{"compound": "AlSb:O (F-43m, N_O = 5.4×10²⁰ cm⁻³, 3.12% of Sb sites)", "system": "neutral dopant superlattice, lattice fixed at the undoped r2SCAN+rVV10 value, 3m site, without SOC", "method": "r²SCAN", "remark": "not checked against measurements", "theoretical center energy of the second-lowest majority-spin in-gap band relative to E_v [eV]": 1.35, "theoretical bottom of the second-lowest in-gap impurity band in the majority-spin channel, referenced to the valence band maximum [eV]": 1.15, "theoretical E_max of the second-lowest majority-spin gap-state band above the VB edge [eV]": 1.50, "filled fraction of the second-lowest in-gap impurity band (majority spin) [%]": 0.0, "share on O of the second-lowest majority-spin impurity band in the gap [%]": 4, "2nd-lowest majority-spin in-gap IB weight on O's neighbors [%]": 27}
{"compound": "4H-SiC (P63mc) with a substitutional V concentration of 1.3×10²¹/cm³ (2.78% of C lattice sites)", "system": "neutral dopants in a periodic cell, on a hexagonal site adjacent to 4 Si, pure-host r2SCAN lattice, site symmetry m, spin-orbit coupling excluded", "method": "LAK on r2SCAN geometries", "remark": "not checked against measurements; another form is close in energy, and other methods may prefer it", "theoretical center energy of the second-lowest majority-spin in-gap band relative to E_v [eV]": 0.83, "theoretical bottom of the second-lowest in-gap impurity band in the majority-spin channel, referenced to the valence band maximum [eV]": 0.59, "theoretical E_max of the second-lowest majority-spin gap-state band above the VB edge [eV]": 1.10, "filled fraction of the second-lowest in-gap impurity band (majority spin) [%]": 100, "share on V of the second-lowest majority-spin impurity band in the gap [%]": 49, "2nd-lowest majority-spin in-gap IB weight on V's neighbors [%]": 21}